First-principles data

Q: What does r²SCAN give for NbWMoMn (space group F-43m)?
A: The CIE L* is 82, the color coordinate a* is 2, the CIELAB b* is -2 and the C*$_{ab}$ is 3.

Q: What does r²SCAN give for tetragonal AgNi$_2$Y$_3$ (space group P4/mmm)?
A: The Y 4d partial density of states at the Fermi level per eV per Y atom is 0.69, the Ni 3d partial density of states at the Fermi level per eV per Ni atom is 0.49 and the Ag 4d partial density of states at the Fermi level per eV per Ag atom is 0.055.

Task: estimate the r²SCAN result for Y4PdAg (space group F-43m).
Answer: closest Y–Pd contact distance 2.86 Å, nearest-neighbour Ag–Ag distance 3.17 Å and closest Y–Ag contact distance 3.22 Å

Task: estimate the r²SCAN result for trigonal SnTiHfC (space group P$\bar{3}$m1).
Answer: mean energy of the filled tin 5p states measured from the Fermi level -3.46 eV, C 2p orbital occupancy per atom 3.3 and mean energy of the filled carbon 2p states measured from the Fermi level -3.77 eV